Calculated properties

| crystal | space group | system | method | surface energy σ [J m⁻²] |
|---|---|---|---|---|
| Ca5SrS6 | C2/m | (0 1 0) slab, 18.1 Å film | PBEsol | 1.0 |